First-principles data

* amorphous SiO2 with 4.1 OH/nm², tris(cyclopentadienyl)lanthanum adsorbed, 1.45 nm² cell: transition-state theory on rev-vdW-DF2//r2SCAN+rVV10 (remark: not checked against measurements; one patch of a glass that a learned potential made; the slab has a lower form) activation energy of non-dissociative desorption at 250 °C (Arrhenius) 1.28 eV, decadic logarithm of the molecular desorption rate constant in s⁻¹ at 150 °C 2.6, decadic logarithm of the molecular desorption rate constant in s⁻¹ at 250 °C 5.6, decadic logarithm of the molecular desorption rate constant in s⁻¹ at 350 °C 7.6, decadic logarithm of the molecular desorption rate constant in s⁻¹ at 450 °C 9.0